First-principles data

The reaction Ru(tmm)(CO)3 → Ru(tmm)(CO)2* + CO* (with further changes of bonds; Ru(tmm)(CO)3 = tricarbonyl(trimethylenemethane)ruthenium) on bare NiSi(010) surface, indexed in Pnma with b as the shortest axis (1.13 nm² cell) was studied in r2SCAN+rVV10 (remark: the slab has a lower form), where its Ru-C distance at the transition state (a bond that the reaction breaks) equals 2.03 Å, its lower bound on the transition state's imaginary frequency equals 107 cm-1 and its zero-point correction to the transition-state energy (relative to the separated reactants) equals -0.05 eV.
The reaction RuCp2 → Ru(C5H5)* + C5H5* (dissociative adsorption) on bare TiN film surface, (100) orientation (1.16 nm² cell) was studied in r2SCAN+rVV10 (remark: the saddle covers only a later part of the step), where its Ru-C distance at the transition state (a bond that the reaction breaks, shortest of 5) equals 2.26 Å, its Ru-C distance at the transition state (a bond that the reaction breaks, longest of 5) equals 3.87 Å and its lower bound on the transition state's imaginary frequency equals 100 cm-1.
The reaction Ru(dmbd)(CO)3 → Ru(dmbd)(CO)2* + CO* (Ru(dmbd)(CO)3 = tricarbonyl(2,3-dimethylbutadiene)ruthenium) on bare Co(0001) (0.84 nm² cell) was studied in r2SCAN+rVV10, where its Ru-C distance at the transition state (a bond that the reaction breaks) equals 2.33 Å and its lower bound on the transition state's imaginary frequency equals 43 cm-1.